Mg2CdHgZn2Te6 [P2], -1.2% biaxial strain in the (001) plane by DFT-HSE06 → length of lattice vector a 4.495 Å, unit-cell parameter b 10.06 Å, length of lattice vector c 7.617 Å, ρ 6.063 g/cm³, average nearest-neighbor distance 2.756 Å, shortest Mg–neighbor distance in the first coordination shell 2.789 Å